First-principles data

| compound | space group | case | functional | remark | formation energy [eV/atom] | expt. |
|---|---|---|---|---|---|---|
| B19 WIr | - | - | r2SCAN | - | -0.30 | - |
| tetragonal Ca3PClBr2 | P4/mmm | - | r2SCAN | - | -2.17 | - |
| K2NaIrH6 | Fm-3m | - | r2SCAN | - | -0.46 | - |
| monoclinic InGa2Te3 | C2/m | - | r2SCAN+D3(BJ) | - | -0.41 | - |
| InGaAl4Sb2As4 | Cm | - | LDA | doubtful: it includes the strain energy of another functional's geometry | -0.28 | - |
| In4AlGaP4Sb2 | Cm | - | LAK | doubtful: it includes the strain energy of another functional's geometry | -0.41 | - |
| Zn2SiO4 | R-3 | - | r2SCAN+D3(BJ) | - | -2.27 | formation enthalpy -391.9 kcal/mol, or -2.428 eV/atom (willemite, 298 K) |
| orthorhombic Sc4CBiPb | Cmcm | - | PET-OMat-S (machine-learned potential) | - | -0.68 | - |
| tetragonal ScHfZrZn3 | I4/mmm | - | vdW-DF3-opt1 | doubtful: it includes the strain energy of another functional's geometry | -0.31 | - |
| monoclinic PbCd2Se3 | C2/c | - | r2SCAN+rVV10 | - | -0.66 | - |
| tetragonal CaCo2Sn2 | I4/mmm | - | PET-OMat-S (machine-learned potential) | - | -0.18 | - |
| tetragonal V7Co | I4/mmm | - | r2SCAN | - | -0.07 | - |
| rhombohedral Ta2VMo3 | R-3m | - | r2SCAN+SOC | - | -0.07 | - |
| tetragonal Y3Co2Ni | P4/mmm | - | LDA | doubtful: it includes the strain energy of another functional's geometry | -0.11 | - |
| orthorhombic Ru2AgCu3 | Amm2 | - | LDA | - | 0.48 | - |
| LaRu | P63/mmc | - | rev-vdW-DF2 | doubtful: it includes the strain energy of another functional's geometry | -0.11 | - |
| monoclinic Sb2SSeTe | Cm | free-standing 2D crystal, thickness 1 layer | SCAN+rVV10 | doubtful: it includes the strain energy of another functional's geometry | -0.13 | - |
| orthorhombic CsKAgSb | Ama2 | - | r2SCAN+D3(BJ) | - | -0.47 | - |
| monoclinic Ta6FeRu | C2/m | - | MACE-MPA-0 (machine-learned potential) | - | -0.11 | - |
| monoclinic Ga2Se5 | C2/m | - | LDA | - | -0.38 | - |
| tetragonal AuSnSb2 | I-42d | - | r2SCAN | - | 0.01 | - |
| tetragonal CaPtZnAl2 | I4mm | - | HSE06 | doubtful: it includes the strain energy of another functional's geometry | -0.69 | - |
| rhombohedral CsRbBr2F12 | R-3m | - | LAK | doubtful: it includes the strain energy of another functional's geometry | -1.63 | - |
| beta-Sr2SiO4 | P21/c | - | rSCAN | doubtful: it includes the strain energy of another functional's geometry | -3.33 | formation enthalpy -2329 kJ/mol (monoclinic) |